DFT results

Crystal & Space group & Method & Theoretical widest band gap in the vicinity of the Fermi level [eV] & Theoretical occupied-unoccupied gap [eV] \\
\hline
Ga2Al3BAs6 & Cm, #8 & HSE06 & 1.325 & 1.325 \\